Calculated properties

Calculations on U2Nb in P6/mmm with HSE03 yield a density of states within about 0.2 eV of the Fermi level of 1.105 states/eV per atom and a mean Fermi velocity of 3.059 10⁵ m/s.
With DFT-LDA, we obtain for WAu in Pm-3m a density of states within about 0.2 eV of the Fermi level of 1.289 states/eV per atom and a mean Fermi velocity of 3.765 10⁵ m/s.
Calculations on Nb4Al in Fmmm with optB88-vdW yield a density of states within about 0.2 eV of the Fermi level of 0.978 states/eV per atom.
Calculations on Ag3Ir3Ru2 in Pmm2, no. 25 with r2SCAN meta-GGA yield a density of states within about 0.2 eV of the Fermi level of 1.258 states/eV per atom.